{"compound": "reaction NH3* + F* → NH2* + HF* on the Pt(111) surface", "method": "r²SCAN+rVV10//rev-vdW-DF2", "remark": "the same calculation in rev-vdW-DF2 missed its lab check; a lower minimum lies just before the saddle", "E_act vs. separately adsorbed reactants [eV]": 0.65}